| compound | space group | case | theory | remark | result |
|---|---|---|---|---|---|
| CrBO3 | R-3c | (01-18) surface, ending in O over CrBO | r2SCAN+U | - | sphere-integrated magnetisation of the outermost chromium atoms 2.33 Bohr magnetons |
| SmMnSi2 | Cmcm | (150) surface, ending in Mn over 2 Si | r2SCAN | 4f moments left out | sphere-integrated magnetisation of the outermost manganese atoms 3.69 Bohr magnetons |
| Ga₂VO₄(101) surface | Imma | terminated by half a layer of V over Ga | r2SCAN | - | sphere-integrated magnetisation of the outermost vanadium atoms 2.07 Bohr magnetons |
| Mn₃Pt(112) surface | I4/mmm | terminated by Mn₃Pt over Mn₃Pt | r2SCAN | - | sphere-integrated magnetisation of the outermost manganese atoms 4.11 Bohr magnetons |
| manganese hexafluorosilicate(0001) surface | R-3 | terminated by half a layer of Mn over 3 F | r2SCAN+U | - | sphere-integrated magnetisation of the outermost manganese atoms 4.17 Bohr magnetons |
| CuSnF6 | P-1 | (032) surface, ending in 3 F over CuSn | r2SCAN | - | sphere-integrated magnetisation of the outermost copper atoms 0.69 Bohr magnetons |
| gadolinium oxyorthosilicate(20-1) surface | C2/c | terminated by O over O | r2SCAN | - | sphere-integrated magnetisation of the outermost gadolinium atoms 6.81 Bohr magnetons |
| Ti₄AlBi₂(110) surface | I4/mcm | terminated by half a layer of Bi over 2 Ti | r2SCAN | - | sphere-integrated magnetisation of the outermost titanium atoms 0.64 Bohr magnetons |